crystal & symmetry & case & theory & remark & result \\
\hline
NbWS5 & P21/m & - & TM & - & density of electronic states g(E) within roughly 0.4 eV on either side of the Fermi level 0.159 states/eV per atom \\
TaMn3Pd12 & P4/mmm & - & r2SCAN & - & density of electronic states g(E) within roughly 0.4 eV on either side of the Fermi level 0.607 states/eV per atom; spin polarisation near the Fermi level -10.07 %; maximum atom-resolved spin moment 4.182 μ_B \\
Hf2TiVO8 & Pmm2 & at a pressure of 4.5 GPa & PBEsol & - & density of electronic states g(E) within roughly 0.4 eV on either side of the Fermi level 0.237 states/eV per atom; spin polarisation near the Fermi level 78.03 %; maximum atom-resolved spin moment 0.840 μ_B \\
CoPt3Al12 & P4/mmm & -0.75% biaxial strain parallel to (001) & r2SCAN & - & density of electronic states g(E) within roughly 0.4 eV on either side of the Fermi level 0.380 states/eV per atom; strain-induced change in total energy 1.470 meV per atom; mean in-plane stress σ∥ (positive = tensile) -2.215 GPa \\
Ti2TaNbCo4Al4 & Cm & +1.5% biaxial strain parallel to (001) & r2SCAN & - & density of electronic states g(E) within roughly 0.4 eV on either side of the Fermi level 0.691 states/eV per atom; strain-induced change in total energy 5.328 meV per atom; mean in-plane stress σ∥ (positive = tensile) 4.003 GPa \\
TaTiW2 & P42/mmc & - & M11-L & - & density of electronic states g(E) within roughly 0.4 eV on either side of the Fermi level 1.178 states/eV per atom \\
TaNiPt & C2/m & +3% biaxial strain parallel to (001) & optPBE-vdW & - & density of electronic states g(E) within roughly 0.4 eV on either side of the Fermi level 0.566 states/eV per atom \\
Fe2NiPtGe8 & Immm & - & PBEsol & - & density of electronic states g(E) within roughly 0.4 eV on either side of the Fermi level 0.385 states/eV per atom; spin polarisation near the Fermi level 0.12 %; maximum atom-resolved spin moment 0.882 μ_B \\
Si5Ge6C & Pm & - & r2SCAN+SOC & - & density of electronic states g(E) within roughly 0.4 eV on either side of the Fermi level 0.054 states/eV per atom \\
C4N5Se3 & P-1 & +1% biaxial strain in the (001) plane & rVV10 & doubtful: the average over energy may be far from the value at the Fermi level itself, and can even change the other way & density of electronic states g(E) within roughly 0.4 eV on either side of the Fermi level 0.193 states/eV per atom \\
MnCo5Tl6 & Cmmm & +1% biaxial strain parallel to (001) & r2SCAN & - & density of electronic states g(E) within roughly 0.4 eV on either side of the Fermi level 0.606 states/eV per atom; spin polarisation near the Fermi level -45.03 %; maximum atom-resolved spin moment 4.128 μ_B \\
Y4SiGeTe2 & P2/m & - & r2SCAN & - & density of electronic states g(E) within roughly 0.4 eV on either side of the Fermi level 0.168 states/eV per atom \\
Sc6Bi2SbS3 & C2/m & - & HSE06 & - & density of electronic states g(E) within roughly 0.4 eV on either side of the Fermi level 0.383 states/eV per atom \\
Nb2VReS8 & Imm2 & - & LDA & - & density of electronic states g(E) within roughly 0.4 eV on either side of the Fermi level 0.410 states/eV per atom \\
HgScAu & P-62m & - & WC & - & density of electronic states g(E) within roughly 0.4 eV on either side of the Fermi level 0.691 states/eV per atom \\
Co3PtPd & R3m & no spin & r2SCAN & - & density of electronic states g(E) within roughly 0.4 eV on either side of the Fermi level 2.094 states/eV per atom \\